formula	symmetry	case	functional	remark	defect formation enthalpy ΔHf [eV]
tetragonal Sc₅Pd₄Zn	#123	neutral Zn vacancy defect, 40-site supercell, all Δμ = 0 relative to the elemental phases	r²SCAN+SOC	doubtful: it includes the strain energy of another functional's geometry	1.47